First-principles data

AlNb<sub>4</sub> intermetallic in C2/m by PET-OMat-S (machine-learned potential) -> formation energy -0.09 eV per atom
Sr<sub>3</sub>In<sub>2</sub>SnGe (strontium indium tin germanide) in Imm2 by SevenNet-l3i5 (machine-learned potential) -> shear modulus (Hill average) 14.35 GPa, Young's modulus (Hill average) 37.79 GPa, Poisson's ratio (Hill average) 0.317, longitudinal speed of sound in a polycrystal 3.301 km/s, transverse speed of sound in a polycrystal 1.709 km/s, elastic Debye temperature 177.5 K